First-principles data

monoclinic Ga2O3, Ga self-interstitial (Ga(i)), spin magnetic moments of 1 and 0 μB in charge states +2 and +1, respectively by DD-r²SCAN + one-dimensional multiphonon theory with HSE06 coupling (remark: one charge is never the lowest (negative U); from an extrapolated curve; near or past the s-wave limit, so it only shows fast capture; such values missed their lab check badly, and real capture can be far faster) -> σ_n (direct multiphonon, 300 K, q = +2) 9.3e-12 cm²
a-SiO2 (4.1 OH/nm²), reaction [C2H3O2]* + Ru(tmm)(CO)3 → [C2H3O2]Ru(tmm)(CO)2* + CO (Ru(tmm)(CO)3 = tricarbonyl(trimethylenemethane)ruthenium) at a full inhibitor layer of acetic acid (bound by AcOH + OH* → C2H3O2* + H2O; 3.4 per nm²), less one molecule per cell,, lateral cell area: 1.45 nm² by r²SCAN+rVV10 (remark: not checked against measurements; an unconfirmed saddle; one patch of a glass that a learned potential made; the slab has a lower form) -> transition-state energy relative to the separated reactants 1.27 eV, energy barrier with respect to the adsorbed state 1.92 eV
gas-phase EI fragmentation In(CF3) + e⁻ → [CF3]⁺ + In + 2e⁻ by CCSD(T)//ωB97X-D3(BJ) (remark: not checked against measurements) -> E_th (thermochemical, 0 K) 11.51 eV
single rhodium atom on free-standing graphene with a divacancy whose 4 rim carbons each carry one H by rev-vdW-DF2 on r²SCAN+rVV10 geometries (remark: not checked against measurements; leaving the opening costs more) -> penetration barrier through the sheet from the most stable site 0.95 eV
Cl substituting for Al at the metastable form of the coincidence interface of RuAl(110) with O-terminated α-quartz SiO2(0001), solute on an Al site 0.6 Å from the interface, one per 1.26 nm², 10:6 cell match, 0° rotation, SiO2 strain 1.1% and -1% by r2SCAN meta-GGA (remark: not checked against measurements; an idealized interface, with no sites tried inside the SiO2; the partner has distorted; the clean interface may be only metastable; may not be fully relaxed; the host has moments that may be an artifact; the interface was relaxed in a higher electronic state; the solute relaxes over 1 Å off that site) -> solute segregation energy, referenced to a substitutional site in bulk RuAl (negative values favour segregation) -4.30 eV
Sb_5 cluster on 1L-MoS2, most stable configuration found, no reaction with the surface by rev-vdW-DF2 (remark: the same calculation in r2SCAN+rVV10 missed its lab check) -> cluster binding energy per atom vs. separated adatoms on the surface (positive = bound) 1.93 eV, binding energy of one atom to the rest of the adsorbed cluster, relative to an isolated adatom (positive if bound) 1.34 eV, mean adsorption energy per atom relative to free atoms (positive = exothermic) 2.43 eV, splitting energy into 3-atom + 2-atom adsorbed clusters 2.05 eV
bare W(110), reaction ZrCp(NMe2)3 → C11H22N3Zr* + H* (by C-H scission; ZrCp(NMe2)3 = (cyclopentadienyl)tris(dimethylamido)zirconium), 1.13 nm² cell by rev-vdW-DF2//r²SCAN+rVV10 (remark: not checked against measurements) -> reaction energy to the adsorbed products, relative to the separated reactants -3.97 eV
a-InGaZnO4 at a low density of 4.75 g/cm³, O atom (neighbours Ga at 1.83 Å (which has 4 O), Ga at 1.93 Å (5 O), Ga at 1.99 Å (5 O); 2.71 Å from the defect) at an O vacancy (charge +2; the missing O was bonded to 1 In and 2 Ga; nearest metals In at 2.0 Å, Ga at 2.7 Å, Ga at 3.0 Å, Ga at 3.2 Å and Ga at 3.7 Å) by LAK on r²SCAN geometries (remark: such values missed their lab check; a learned potential made the glass; includes a lasting rearrangement of the glass) -> C_Q (e²qQ/h) of ¹⁷O 3.44 MHz, asymmetry parameter η of the electric field gradient tensor 0.66
h-BN-like AlN with 33.3% Sc substitution on the cation sublattice, layers constrained to be planar, zero external stress, random alloy modelled by one Al32Sc16N48 SQS by DFT-LDA (remark: not checked against measurements) -> total energy difference with respect to the wurtzite phase 31.0 meV per formula unit
a shorted capacitor of wurtzite GaN (0001) between Ni(111) electrodes, 8 cation planes thick, fcc Ni strained to fit the film, abrupt single-domain model by r²SCAN+rVV10 (remark: not checked against measurements) -> minor principal strain imposed on the electrode to fit the film (positive in tension) -1.9 %, algebraically larger principal strain of the electrode made commensurate with the film (compression negative) -1.9 %
hydroxylated (-111) surface of monoclinic HfO2 with 2.3 terminal and 2.3 bridging OH groups per nm², C atom (in C5H13O2Si; bonded to 2 H, C and Si) of the adsorbed product of the step O-H* + Si(nPr)(OMe)3 → O-Si(nPr)(OMe)2* + MeOH, θ = 0.76 nm⁻² by r²SCAN ΔSCF on r²SCAN+rVV10 geometries (remark: not checked against measurements; the product may have lower forms) -> core-level C 1s binding-energy shift (relative to C bonded to 2 H, C and Si in gaseous Si(nPr)(OMe)3) -0.99 eV, initial-state part of the C 1s shift (relative to C bonded to 2 H, C and Si in gaseous Si(nPr)(OMe)3) 0.03 eV, final-state (screening) part of the C 1s shift (relative to C bonded to 2 H, C and Si in gaseous Si(nPr)(OMe)3) -1.02 eV
D022 Al3Ti(112) / 7.3 F atoms per nm² / D022 Al3Ti(112) junction, bottom layer first, close-packed rows kept parallel, leads in twinned orientation by r2SCAN meta-GGA (remark: an idealized interface; a lower structure may exist) -> minimum F-Al distance 1.77 Å, minimum F-Ti distance 2.05 Å
freestanding ZrO2 membrane with (011) faces and 8 cation layers, derived from the polar oIII polymorph (Pca2_1), polar axis: c, cell: 1x2 (76 Å²), adsorbates: OH⁻ (positive face) and H⁺ (negative face), pairs per cell: 1 by PBEsol on r²SCAN+rVV10 geometries (remark: not checked against measurements) -> energy of the parent bulk crystal relative to the bulk monoclinic (P21/c) phase 52.3 meV per cation
an isolated pair of neutral Rb and Sb atoms, lowest electronic state found, relative to the separate atoms by scalar-relativistic CCSD(T) (remark: not checked against measurements) -> interaction energy ΔE_int at 0.9 Å 364.4 eV, interaction energy ΔE_int at 1 Å 236.7 eV, interaction energy ΔE_int at 1.1 Å 159.3 eV, interaction energy ΔE_int at 1.2 Å 109.6 eV, interaction energy ΔE_int at 1.3 Å 76.22 eV, interaction energy ΔE_int at 1.4 Å 53.16 eV
Si(100)-(2×1):F with one F per dimer Si atom, one impact of a neutral 25 eV Ar atom, incident along the normal, aimed at a point 0.1 Å from the highest Si atom, on a line that passes 0.59 Å from F 1.5 Å above the top and 0.10 Å from Si at the top, slab at 0 K by r²SCAN molecular dynamics (remark: one trajectory, not a mean) -> kinetic energy of the remaining atoms at the end of the simulation (451 fs) 5.82 eV, end-of-run PE gain (after 451 fs) 9.57 eV, cumulative energy removed by heat-bath damping at the end of the run (t = 451 fs) 9.04 eV
reaction Rh(cod)(Cp)* → Rh(Cp)* + cod* on Rh(111), cod: 1,5-cyclooctadiene by harmonic transition-state theory on r²SCAN+rVV10//rev-vdW-DF2 (remark: the same calculation in rev-vdW-DF2 missed its lab check on barriers; DFT didn't follow the whole path; the slab's lower magnetic state isn't used) -> log10 of the rate constant of the forward reaction in s⁻¹ at 200 °C -4.1, log10 of the rate constant of the forward reaction in s⁻¹ at 300 °C -1.0, log10 of the rate constant of the forward reaction in s⁻¹ at 400 °C 1.2, log10 of the backward rate constant in site⁻¹ s⁻¹ at 300 °C and unit coverages -14.3, log10 of the reactive sticking coefficient at 300 °C -2.0
thermally driven atomic layer deposition of TiSi2 on TiSi2(111) (C54 phase, Si termination) with the [Ti(N(CH3)2)4] half-cycle followed by the SiH3CH3 half-cycle, doses: 10 Pa for 2 s then 100 Pa for 10 s, with 5 s purges by a mean-field microkinetic model on optB88-vdW//rev-vdW-DF2 (worse than guessing on published processes) (remark: this model missed its lab check; growth from the precursor alone may be false; the model has no sink for the precursor's carbon, so any that stays limits growth; saturation is unsure, as dense layers rebuild the surface; no growth of TiSi2, with solid C favoured; that may be false, as this functional puts deposition too far uphill) -> net Si loading per cycle at T = 100 °C 0.00 atoms/nm², net Ti loading per cycle at T = 100 °C 0.00 atoms/nm²
adsorbed NH2 on Mo(110) with preadsorbed (CH3)3CN at 1.7 per nm², simulation cell of 1.75 nm² in the surface plane by optB88-vdW//rev-vdW-DF2 (remark: the same calculation in rev-vdW-DF2 missed its lab check on clean surfaces) -> ΔE_f [NH3(g)/H2(g) reference] -1.28 eV
bare α-Al2O3 (0001) substrate, Cl atom (bonded to Al of the surface; Cl-surface Al 2.13 Å) of reacted SiH2Cl2 (split into SiH2 (on O) and 2 × Cl (on Al)), θ = 0.73 nm⁻² by r²SCAN on r²SCAN+rVV10 geometries (remark: other products may be lower) -> ground-state QTAIM charge of Cl -0.82 e, atoms-in-molecules (AIM) charge on Cl with the core vacancy present and its charge counted 0.03 e, ΔN_Bader of the adsorbate (core-hole state minus ground state, overestimates charge transfer) 0.14
defect-free freestanding graphene with one O atom on it, at the transition state for permeation by r²SCAN+rVV10 (remark: bonds of the sheet break open) -> net spin magnetisation 0.00 μ_B
the gas-phase reaction Ta(OMe)5 + H2S → Ta(OMe)4(SH) + MeOH by r²SCAN-D4//PBE0-D3(BJ) (remark: not checked against measurements; the saddle lies below the separated products; the barrier from the reactants' complex may be much higher) -> one-step activation enthalpy at 298 K relative to the separated reactants -7.1 kJ mol⁻¹
InAs, Sb incorporated on the As sublattice (Sb(As)), N_defect = 1E+20 cm-3, zero defect charge by r²SCAN + T-matrix and Boltzmann transport (remark: this method missed its lab check; the host's gap nearly or wholly closes in this functional) -> lattice thermal conductivity reduction at 300 K 19 %, excess thermal resistivity at 300 K 9.8 m K/kW
free pair of neutral helium and boron atoms, head-on impact, CM-frame energies, lowest electronic state obtained by scalar-relativistic r²SCAN (remark: not checked against measurements) -> distance of closest approach at 1 eV 1.506 Å, distance of closest approach at 3 eV 1.073 Å, distance of closest approach at 10 eV 0.757 Å, distance of closest approach at 30 eV 0.558 Å, distance of closest approach at 100 eV 0.3638 Å, distance of closest approach at 300 eV 0.207 Å
Ge(100)-(2×1), with one OH and one H on each dimer, and every OH on the same side of the row, reaction O-H* + SiH3(NiPr2) → O-SiH3* + HNiPr2 (first ligand exchange), 1.28 nm² cell by transition-state theory on r²SCAN+rVV10 (remark: this method missed its lab check on barriers; a higher saddle may lie on the way) -> log10(k/s⁻¹) from the adsorbed state at 100 °C 5.2, log10(k/s⁻¹) from the adsorbed state at 200 °C 6.7, log10(k/s⁻¹) from the adsorbed state at 300 °C 7.6, log10(k/s⁻¹) from the adsorbed state at 400 °C 8.2
GaN, K incorporated on the Ga sublattice (K(Ga)), spin magnetic moments of 0 and 1 μB in charge states +2 and +1, respectively by HSE06 hybrid DFT (remark: the spin is unsure; may be a broken-symmetry spin state; such energies were too low in their lab check) -> vertical emission energy for radiative capture of an electron by the defect in charge state +2 2.35 eV, vertical excitation energy from the VBM to the defect level, initial charge state +2 0.86 eV
zinc-blende BAs, Mo incorporated on the B sublattice (Mo(B)) by G0W0@r²SCAN + r²SCAN relaxation energies (remark: less sure for a partly filled d or f shell; not converged with the cell's size; not checked against measurements) -> (0/−) acceptor level above the valence band 1.45 eV
reaction of [Si(OH)4] with C3H6O3 in water to give [Si(C3H5O3)(OH)3] and H2O, ligand, in any protonation state: L-lactate by LC-ωPBE-D3(BJ)/SMD//B3LYP-D4 with no outer waters (remark: not checked against measurements, and ωB97M-V/SMD's mean absolute error on binding constants is 8.1 log units) -> decimal logarithm of the equilibrium constant K at 25 °C -2.5
180° domain wall parallel to (11-20) in Al0.250Ga0.750N (wurtzite, P6_3mc), armchair IDB, one random alloy configuration, 240 sites by LDA on r²SCAN+rVV10 geometries (remark: not checked against measurements) -> domain wall energy 375 mJ/m², mean barrier for sideways motion of the flat domain wall by one step 334 mJ/m²
ZrO2 (polar orthorhombic Pca2₁) doped with Y on 6.25% of the cation sublattice and charge-balanced by vacancies on 1.56% of O sites, (001) film, in-plane biaxial strain 0%, a single quasi-random Zr30Y2O63 configuration, best (lowest) unconstrained path found for reversing P in 32 f.u. by r²SCAN+rVV10 -> volume per cation site at the transition state 34.28 Å3, computed band gap (at the transition state) 4.1 eV
N vacancy with added H near the Si3N4/Si(001) interface, 0.1 Å from interface 1 on the Si side by r2SCAN meta-GGA (remark: one site in one model; one charge is only metastable; includes a wider rearrangement of the stack; the same calculation in HSE06 missed its lab check) -> Fermi energy relative to the Si VBM at which charge states +2 and +1 are equally stable -0.50 eV, Fermi energy relative to the Si VBM at which charge states +1 and 0 are equally stable -0.32 eV
Zr(OH)2⁻ formation by gas-phase elimination of atomic Cl from ZrCl(OH)2⁻ by ωB97M-V//ωB97X-D3(BJ) (remark: not checked against measurements) -> dissociation energy (T = 0 K) 5.46 eV
a free-standing (001) film of 4 cation layers cut from tetragonal (P42/nmc) Hf0.5Zr0.5O2, indexed on a 3.6 × 3.6 × 5.2 Å cell, Hf and Zr in alternate planes, with 2 H2O taken up on each face per 26 Å² cell by r²SCAN+rVV10 (remark: not checked against measurements; it may have no barrier to the lower form; sensitive to the arrangement of H; only metastable) -> ECoN in cation layer 1 (numbered from the side with the higher vacuum level) 7.8, ECoN in cation layer 2 (numbered from the side with the higher vacuum level) 6.6, ECoN in cation layer 3 (numbered from the side with the higher vacuum level) 7.2, ECoN in cation layer 4 (numbered from the side with the higher vacuum level) 7.3